First-principles data

formula, symmetry, method, remark, "energy of mixing ΔE_mix (reference states: NaH3Si2O6 and LiH3Si2O6, both in space group Fdd2) [meV/atom]"
NaLi3H12Si8O24, P1, DFT-HSE06, doubtful: it includes the strain energy of another functional's geometry, 0.221